First-principles data

| formula | symmetry | case | functional | result |
|---|---|---|---|---|
| Bi3CuGe6O18 | P1, No. 1 | - | DFT-r2SCAN | volumetric mass density 5.65 g cm⁻³; cohesion energy 4.55 eV atom⁻¹ |
| Bi2CdTiO6 | R3 | - | DFT-r2SCAN | magnetization M 0.00 μB per atom |
| In2TeSe4 | I4/m, No. 87 | temperature: 300, doping: 20 | r²SCAN's bands with HSE06's correction to the gap (with spin-orbit coupling) | calculated band gap (+) or band overlap (−) with spin–orbit coupling 2.05 eV |
| LiSrHf7O16 | P1, No. 1 | - | DFT-PBEsol | volume 12.3 Å³ per atom |
| Ti4Al3C6 | P6_3/mmc, No. 194 | - | r²SCANh | volumetric mass density 4.20 g cm⁻³; decomposition energy ΔE_d (compound minus competing phases) 41 meV per atom |
| CaZrN2 | R-3m, No. 166 | - | HSE06 with spin-orbit coupling where it matters, at 300 K | HSE06 electron DOS mass 0.85 m_0 |
| Sc2AsSe | P6_3/mmc, No. 194 | (10-10)-oriented surface | DFT-PBEsol | surface energy σ 0.93 J m-2 |
| Al2SiTe | I-42d, No. 122 | - | HSEsol | calculated band gap 1.49 eV |